First-principles data

Pb2TiLiO6 (#87) was studied in DFT-r2SCAN, where its reflectivity R(λ = 589 nm) equals 33.84 %, its refractive index n (λ = 589 nm) equals 1.825, its extinction coefficient κ (λ = 589 nm) equals 1.747, its refractive index n (λ = 193 nm) equals 1.903 and its extinction coefficient κ (λ = 193 nm) equals 0.826.
Within LAK, BiRu2O6 (#162) (+1% biaxial strain parallel to (0001)) is found to have a reflectivity R(λ = 589 nm) of 16.23 %, a refractive index n (λ = 589 nm) of 2.094, an extinction coefficient κ (λ = 589 nm) of 0.653, a refractive index n (λ = 193 nm) of 2.301 and an extinction coefficient κ (λ = 193 nm) of 1.745.